Computed values

crystal  case  functional  remark  result
clean (2×2)-reconstructed InN(0001) with indium adatoms  reaction H2O(g) → OH* + H* (dissociative adsorption; OH goes to the In rest atom and H to the In adatom) at an adatom and the nearest rest atom (bare In and bare In), A = 1.30 nm² per surface cell  rev-vdW-DF2//r²SCAN+rVV10  not checked against measurements; its electronic state is in doubt  adsorption energy prior to reaction, negative for binding -0.83 eV; energy change on going from the separated reactants to the product -1.52 eV
(110)-oriented Si surface capped with H atoms  reaction CH3(g) + H* → CH4(g) (abstraction by a radical) at a surface Si atom, in-plane supercell area of 1.25 nm²  HSE06-D3(BJ)//r²SCAN+rVV10 with a CCSD(T) cluster correction  not checked against measurements  adsorption energy prior to reaction (negative values indicate binding) -0.10 eV; ΔE$_{rxn}$ (separated reactants → separated products) -1.21 eV; energy of reaction with all products still adsorbed, relative to the isolated reactants -1.32 eV; volatile by-product desorption energy 0.11 eV
alpha-AlF$_{3}$ (01-12) slab with one surplus AlF$_{3}$ formula unit on the surface  ligand transfer F* + Si(CH3)4 → CH3* + SiF(CH3)3, which hands CH3 to the added Al atom (originally bonded to 5 F), surface area of 1.92 nm² per cell  ωB97M-V//r²SCAN+rVV10  not checked against measurements  pre-reaction adsorption energy, negative for a bound state -0.88 eV; energy of the adsorbed products relative to the separated reactants, before desorption -1.07 eV; ΔE (separated reactants → separated products, most stable surface structure found) 0.13 eV
(2×1) phase of H-covered Si(001)  reaction Ge2H6(g) + H* → GeH3* + GeH4(g) (exchange with a surface group; the molecule's Ge atom gives one of its own H atoms to the leaving group, and takes the surface's) at a surface Ge atom next to Ge, A = 2.36 nm² per surface cell  ωB97M-V//r²SCAN+rVV10  not checked against measurements  adsorption energy prior to reaction, negative for binding -0.49 eV; ΔE$_{rxn}$ from the separated reactants to the separated products -0.29 eV; E(adsorbed products) − E(separated reactants), before desorption -0.57 eV; energy of desorption of the gaseous product 0.28 eV
clean strained-Ge (001) surface (2×1, −3.0% in-plane strain)  reaction Ge2H6(g) → GeH3* + GeH3* (dissociative adsorption; the two halves go to facing atoms of two dimer rows) at whichever two nearby dimer atoms give the lowest path (bare Ge and bare Ge), A = 2.41 nm² per surface cell  RPBE//r²SCAN+rVV10  not checked against measurements  adsorption energy prior to reaction, negative for binding 0.21 eV; energy change on going from the separated reactants to the product -0.50 eV
α-cristobalite SiO$_{2}$(101) with 4.9 Q3 silanols (single Si-OH) per nm²  reaction OH* + EtSH → SEt* + H2O (surface group's replacement), A = 1.63 nm² per surface cell  HSE06-D3(BJ)//r²SCAN+rVV10  not checked against measurements  adsorption energy prior to reaction, negative for binding -0.69 eV; ΔE$_{rxn}$ from the separated reactants to the separated products 0.25 eV; best-site reaction energy including product desorption, from separated reactants to separated products (best of the sites found) 0.18 eV; E(adsorbed products) − E(separated reactants), before desorption -0.27 eV; energy of desorption of the gaseous product 0.52 eV
(0001)-oriented α-Al$_{2}$O$_{3}$ with a hydroxylated surface, 15.3 bridge-bonded OH per nm²  reaction O-H* + SiH4 → O-SiH3* + H2 (first ligand exchange), A = 1.37 nm² per surface cell  r²SCAN+rVV10  not checked against measurements  adsorption energy prior to reaction, negative for binding -0.29 eV; ΔE$_{rxn}$ from the separated reactants to the separated products 0.73 eV; best-site reaction energy including product desorption, from separated reactants to separated products (best of the sites found) -1.00 eV; E(adsorbed products) − E(separated reactants), before desorption 0.64 eV; energy of desorption of the gaseous product 0.10 eV
4H-SiC(0001), otherwise H-terminated  reaction SiCl3CH3(g) → SiCl2CH3* + Cl* (dissociative adsorption) at two neighbouring top atoms (bare Si and bare Si), A = 0.98 nm² per surface cell  HSE06-D3(BJ)//r²SCAN+rVV10  not checked against measurements; a structure isn't fully relaxed; its electronic state is in doubt  adsorption energy prior to reaction, negative for binding -0.48 eV
diamond(111), with one H on each top C atom  reaction C-H* + HfCl4 → C-HfCl3* + HCl (ligand exchange on a hydrogen-ended surface), A = 0.88 nm² per surface cell  HSE06-D3(BJ)//r²SCAN+rVV10  not checked against measurements  adsorption energy prior to reaction, negative for binding -0.51 eV; ΔE$_{rxn}$ from the separated reactants to the separated products 2.17 eV; E(adsorbed products) − E(separated reactants), before desorption 1.90 eV; energy of desorption of the gaseous product 0.27 eV
(01-12) InF$_{3}$ surface  ligand transfer F* + Hhfac → hfac* + HF, which hands hfac to a top In atom (originally bonded to 6 F), surface area of 1.17 nm² per cell  RPBE//r²SCAN+rVV10  not checked against measurements  pre-reaction adsorption energy, negative for a bound state 0.13 eV; energy of the adsorbed products relative to the separated reactants, before desorption 0.67 eV; ΔE (separated reactants → separated products, most stable surface structure found) 0.58 eV
amorphous AlOF  ligand transfer F* + TiCl4 → Cl* + TiFCl3, which hands Cl to a top Al atom (originally bonded to 4 F and 2 O), surface area of 1.39 nm² per cell  ωB97M-V//r²SCAN+rVV10  not checked against measurements; one site of one small amorphous model; the starting site has a lower form  pre-reaction adsorption energy, negative for a bound state -1.54 eV; energy of the adsorbed products relative to the separated reactants, before desorption -0.55 eV; ΔE (separated reactants → separated products, most stable surface structure found) 0.04 eV
H-terminated Si(001)-(2×1) apart from the reaction site, with one subsurface Ga atom directly below the reaction site  reaction SiHCl3(g) → SiHCl2* + Cl* (dissociative adsorption) at the two atoms of one dimer (bare Si and bare Si), A = 2.36 nm² per surface cell  RPBE//r²SCAN+rVV10  not checked against measurements  adsorption energy prior to reaction, negative for binding 0.27 eV; energy change on going from the separated reactants to the product -1.06 eV